gaseous MoCl2Br2, name: dibromodichloromolybdenum
functional: ωB97X-D3(BJ)
center-to-ligand Mo-Cl separation: 2.220 angstrom
center-to-ligand Mo-Br separation: 2.362 angstrom
Br-Mo-Br bond angle: 108 degrees
θ_min(Br–Mo–Cl): 109 degrees
widest Br–Mo–Cl angle: 110 degrees
Cl-Mo-Cl bond angle: 111 degrees

the gas-phase protolysis MoO2Cl2 + CH3OH → MoO2(CH3O)Cl + HCl
functional: ωB97X-D3(BJ)
first reactant's reacting Mo–Cl bond length: 2.24 angstrom
Mayer bond order (MBO) of the reactive Mo–Cl bond in the first reactant: 1.00
Hirshfeld atomic charge on molybdenum in reactant 1: 0.89 e
R_H–O (reacting bond in reactant 2): 0.96 angstrom
Mayer's bond order for the reacting hydrogen-oxygen bond in the second-listed reactant: 0.98

transition state for MoOCl4 + cyclo[OSiH2OSiH2] → MoO(OSiH2OSiH2Cl)Cl3 in the gas phase, singlet path; second reactant: a molecular model of a siloxane ring of two Si; surface modeled: silica
functional: ωB97X-D3(BJ)
interatomic distance R(Mo-Cl) of the cleaving bond: 2.66 angstrom
Mayer bond order of the scissile molybdenum–chlorine bond: 0.52
interatomic distance R(Si-O) of the cleaving bond: 1.91 angstrom
Mayer bond order of the scissile silicon–oxygen bond: 0.53
length of the forming Mo–O bond: 2.00 angstrom
Mayer bond order between the bond-forming Mo and O atoms: 0.51

the reactant complex of the gas-phase reaction MoOCl4 + B(OH)(OSiH3)2 → MoO(OB(OSiH3)2)Cl3 + HCl, singlet; second reactant: a molecular model of boron's hydroxyl; surface modeled: silica
functional: ωB97X-D3(BJ)
Mo–Cl distance (bond broken in the reaction): 2.30 angstrom
Mo-Cl Mayer bond order (bond broken by the reaction): 1.08
H–O distance (bond broken in the reaction): 0.97 angstrom
H-O Mayer bond order (bond broken by the reaction): 0.87
Mo-O internuclear distance for the bond formed in going from reactants to products: 2.44 angstrom
Mayer bond order of the Mo–O bond formed in the reaction: 0.15

transition state for the gas-phase silylation reaction MoCl4 + SiH4 → Mo(SiH3)Cl3 + HCl, triplet path
functional: ωB97X-D3(BJ)
interatomic distance R(Mo-Cl) of the cleaving bond: 2.50 angstrom
Mayer bond order of the scissile molybdenum–chlorine bond: 0.68
interatomic distance R(H-Si) of the cleaving bond: 1.84 angstrom
Mayer bond order of the scissile hydrogen–silicon bond: 0.27
length of the forming Mo–Si bond: 2.63 angstrom
Mayer bond order between the bond-forming Mo and Si atoms: 0.72

gas-phase reaction MoOCl4 + Si(OH)(CH3)(OSiH3)2 → MoO(OSi(CH3)(OSiH3)2)Cl3 + HCl, second reactant: a molecular model of a silanol beside a methyl; surface modeled: a low-k organosilicate
functional: ωB97X-D3(BJ)
first reactant's reacting Mo–Cl bond length: 2.27 angstrom
Mayer bond order (MBO) of the reactive Mo–Cl bond in the first reactant: 1.09
Hirshfeld atomic charge on molybdenum in reactant 1: 0.82 e
R_H–O (reacting bond in reactant 2): 0.96 angstrom
Mayer's bond order for the reacting hydrogen-oxygen bond in the second-listed reactant: 0.93

gaseous MoCl6
functional: PBE0-D3(BJ)
Mo-Cl bond length (central atom to ligand): 2.278 angstrom
intrinsic atomic orbital charge on the central Mo: 1.27 e
atoms-in-molecules (AIM) charge of the central Mo atom: 2.34 e

transition state for the gas-phase silylation reaction MoOCl3 + Si2H6 → MoO(SiH3)Cl2 + SiH3Cl, doublet path
functional: ωB97X-D3(BJ)
interatomic distance R(Mo-Cl) of the cleaving bond: 2.40 angstrom
Mayer bond order of the scissile molybdenum–chlorine bond: 0.72
scissile Si–Si bond length: 2.64 angstrom
Mayer bond index of the cleaving Si–Si bond: 0.43
length of the forming Mo–Si bond: 2.61 angstrom
Mayer bond order between the bond-forming Mo and Si atoms: 0.67